Computed values

EAM (force field) run on PdTa2 (P4/nmm) finished: lowest zone-centre optic mode frequency (negative when imaginary) = 71.92 1/cm